DFT results

| Compound | System | Method | Remark | Result |
|---|---|---|---|---|
| the gas-phase reaction SiH3OCH(CH3)2 → SiHOCH(CH3)2 + H2 | - | CCSD(T)//PBE0-D3(BJ) | the same calculation in ωB97M-V missed its lab check on main-group barriers | enthalpy of activation at 298 K for a single step 264.7 kJ mol⁻¹ |
| gas-phase reaction BiH2(OEt) → BiH3 + MeCHO | - | ωB97M(2)//PBE0-D3(BJ) | not checked against measurements | ΔH‡ (298 K), one step 206.4 kJ mol⁻¹ |
| the gas-phase protolysis WH2Cp2 + N2H4 → WH2(NH2NH)Cp + CpH | - | PW6B95-D3(BJ)//ωB97X-D3(BJ) | the same calculation in ωB97M-V missed its lab check on activation energies | enthalpy of the singlet transition state relative to the separated reactants at 298 K 157.8 kJ mol⁻¹ |
| gas-phase reaction HfCl4 + Si(OH)(NH2)3 → Hf(OSi(NH2)3)Cl3 + HCl | second reactant: a molecular model of a silanol on nitride; surface modeled: silicon nitride | ωB97M-V//ωB97X-D3(BJ) | not checked against measurements; the saddle lies below the separated products; another of the model's groups binds in the highest saddle, which may lie too low | enthalpy of the singlet transition state relative to the separated reactants at 298 K -55.2 kJ mol⁻¹ |
| gas-phase reaction SeEt2 + H2O → SeEt(OH) + C2H6 | - | ωB97M-V//PBE0-D3(BJ) | not checked against measurements; the barrier from the reactants' complex may be much higher | enthalpy of activation, ΔH‡, at T = 298 K for a single step, with separated reactants as the zero of enthalpy 356.0 kJ mol⁻¹; single-step activation free energy from separated reactants at 298 K and 1 bar 397 kJ mol⁻¹; single-step activation free energy from separated reactants at 500 K and 1 bar 425 kJ mol⁻¹; single-step activation free energy from separated reactants at 700 K and 1 bar 452 kJ mol⁻¹ |
| vapor-phase H2 addition to MoO2F2 producing MoH(O)(OH)F2 | - | PW6B95-D3(BJ)//ωB97X-D3(BJ) | not checked against measurements | enthalpy of the singlet transition state relative to the separated reactants at 298 K 160.1 kJ mol⁻¹ |
| the gas-phase oxidative addition Ru(C2H5)Cp(CO) + CH3OH → RuH(C2H5)(CH3O)Cp(CO) | - | PW6B95-D3(BJ)//ωB97X-D3(BJ) | the same calculation in ωB97M-V missed its lab check on activation energies | enthalpy of the singlet transition state relative to the separated reactants at 298 K 95.2 kJ mol⁻¹ |
| the gas-phase reaction cod → cyclo[CH2CHCHCH2CHCHCHCH] + H2 | cod: 1,5-cyclooctadiene | ωB97M-V//PBE0-D3(BJ) | this method missed its lab check on main-group barriers | enthalpy of activation at 298 K for a single step 284.0 kJ mol⁻¹ |